Simulation summary

With rev-vdW-DF2, we obtain for CH₃CCH₃ adsorbed on TiN(100) exposing both N and Ti atoms a shortest bond from adsorbate C to surface N of 1.49 Å, a shortest bond from adsorbate C to surface Ti of 2.20 Å, a longest C-H bond length within the adsorbate of 1.11 Å and a C-C bond length within the adsorbate of 1.53 Å.